Computed values

We ran r²SCAN on Mn migration by the vacancy mechanism in Nb4N3 (I4/mmm) (on Nb's site, paired with a vacancy of Nb) (remark: not checked against measurements) and found that its solute-vacancy binding energy (positive if they attract) is 0.09 eV.
We ran r²SCAN ΔSCF on r²SCAN+rVV10 geometries on a surface Rh atom (bonded to 9 Rh, and to O of the adsorbate; level with the adsorbate-free surface's top heavy atom; one of 3 alike) beside the adsorbed product of the step H2O → OH* + H* (H2O dissociates at a bond to H) on Rh(111) (clean surface) (coverage 1.01 per nm²) (remark: the product may have lower forms) and found that its core-level Rh 3d5/2 binding energy (from the Fermi level, calibrated to one measured line) is 306.93 eV, its core-level Rh 3d5/2 binding-energy shift (relative to the substrate's own line) is -0.29 eV, its initial-state part of the Rh 3d5/2 shift (relative to the substrate's own line) is -0.33 eV and its final-state (screening) part of the Rh 3d5/2 shift (relative to the substrate's own line) is 0.04 eV.
When a Mn–N defect pair (Mn_Ga–Nᵢ) in wurtzite GaN (P6₃mc) (charge 0, spin 5/2, about C1 symmetry, nucleus: Ga with 4 N at 1.85 to 1.92 Å, 3.62 Å from the atom with the most spin) is calculated with HSE06 (remark: a state with opposed spins is lower; not HSE06's ground state; the isotropic part lacks core polarization), the principal ⁶⁹Ga hyperfine value (smallest in size) is -20.3 MHz, the principal ⁶⁹Ga hyperfine value (middle in size) is -20.7 MHz and the principal ⁶⁹Ga hyperfine value (largest in size) is -25.2 MHz.
When R3m InGaZnO₄ with 25% of the Ga atoms replaced by Sb (3.1×10²¹ cm⁻³) (crystal with Ga and Zn in separate layers, periodic array of neutral dopants, at the undoped r2SCAN lattice, site symmetry m, no spin-orbit coupling) is calculated with HSE06 on r²SCAN geometries (remark: not checked against measurements), the calculated band gap of the undoped host is 2.996 eV.
We ran HSE06 on a Zn–vacancy defect pair (Zn_In–V_In) in bixbyite In₂O₃ (Ia3̄) (on the In site with 6 O neighbours at a mean 2.18 Å and the In site with 6 O neighbours at a mean 2.19 Å, net spin 2 μB at charge 0 and 1 μB at charge -1) (remark: the host also self-traps holes; such energies were too low in their lab check) and found that its vertical emission energy if radiative (hole capture at charge -1) is 0.32 eV.
We ran transition-state theory on rev-vdW-DF2//r²SCAN+rVV10 on the reaction InCH3(g) + NH2* → NH(InH(CH3))* (insertion in a surface bond) at a surface Al atom on H-terminated AlN(0001) apart from the reaction site (H on three top atoms in four, a neighbouring Al bears H, 1.00 nm² cell) (remark: not checked against measurements; a higher saddle may lie on the way; a lower path may exist; the path was followed in a higher electronic state; the surface rearranged as it relaxed) and found that its log10 of the rate of crossing the barrier in s⁻¹ (from the gas at 1 Torr, per free site, 1100 °C) is 0.2, its log10 of the rate of crossing the barrier in s⁻¹ (from the gas at 1 Torr, per free site, 1350 °C) is 0.7, its log10 of the rate of crossing the barrier in s⁻¹ (from the gas at 1 Torr, per free site, 1600 °C) is 1.0, its log10 of the rate constant of crossing the barrier in s⁻¹ (from the adsorbed state, 1100 °C) is 3.1, its log10 of the rate constant of crossing the barrier in s⁻¹ (from the adsorbed state, 1350 °C) is 4.6 and its log10 of the rate constant of crossing the barrier in s⁻¹ (from the adsorbed state, 1600 °C) is 5.8.
When one niobium atom on free-standing monolayer 1H-MoSe₂ with a vacancy of one molybdenum and three of its selenium neighbours (cut from the upper face) is calculated with RPBE on r²SCAN+rVV10 geometries (remark: the same calculation in r2SCAN+rVV10 missed its lab check), the binding energy (at its deepest site, against the free atom, positive if bound) is 7.65 eV, the energy relative to the free atom (at the transition state for passing through) is -7.35 eV, the energy relative to an adatom on the pristine sheet (at its deepest site) is -5.95 eV and the energy relative to an adatom on the pristine sheet (at the transition state for passing through) is -5.65 eV.
When the reaction Si(OH)₃-SiH(SiH₃)₂ + HF (Si-Si cleavage, aqueous, Si cluster model) (3 further explicit waters, etchant at 1 mol/L, associative path) is calculated with ωB97M-V/C-PCM//B3LYP-D4 (remark: this method missed its lab check; the change with temperature is unreliable), the log10 of the Eyring rate per bond in s⁻¹ (80 °C, 1 mol/L of etchant) is 0.6.
We ran HSE06 ΔSCF on r²SCAN geometries on an O–Se defect pair (O_S–Se_S) in 2H-MoS₂ (2H polytype, at the measured lattice, charge 0, atom: O with 3 Mo at 2.06 to 2.07 Å, part of the defect) (remark: such values missed their lab check) and found that its core-level O 1s binding-energy shift (relative to O on S's site at charge 0) is 0.01 eV.
We ran rev-vdW-DF2 on the band of the C-O stretch of O bonded to C and Hf (mixed with the rock of CH3 bonded to C; the higher in wavenumber of 2 such; one mode per cell) at the reacting site after the step O-HfCl3* + iPrOH → O-HfCl2(OiPr)* + HCl (earlier: HfCl4 binds at O-H and loses Cl as HCl) on α-cristobalite SiO2(101) with 4.9 single silanols per nm² (1.6 nm² cell) (remark: such values missed their lab check in r2SCAN+rVV10; the product may have lower forms) and found that its harmonic wavenumber is 1128 cm-1.
We ran B3LYP-D4/C-PCM on the transition state in the aqueous cleavage of the Si-H bond of SiH2(GeH3)-H (a cluster model of SiGe) by HF with H3O⁺ (3 further explicit waters, etchant at 1 mol/L, its parts already together, direct path with no adduct; at this point: Si-F forms, Si-H breaks and 3 H transfers) and found that its Si-H distance (bond to the leaving group) is 1.698 Å, its magnitude of the imaginary frequency is 923 cm-1, its Si-F distance (forming bond) is 1.806 Å and its angle between the forming bond and the bond to the leaving group is 178 degrees.
When a C atom (bonded to 3 H and C) of intact adsorbed Pt(MeCp)Me3 on clean β-Si₃N₄(0001) surface (coverage 0.67 per nm²) is calculated with r²SCAN on r²SCAN+rVV10 geometries (remark: the surface is metastable, as it has a lower form; partly dissociated, with a bond stretched by over 18%; at best metastable, as a reacted form is lower), the Bader charge of C (ground state) is 0.03 e, the Bader charge of C (with the core hole, counting its charge) is -1.11 e and the adsorbate's gain of Bader electrons with the core hole (which overstates the charge transfer) is 0.17.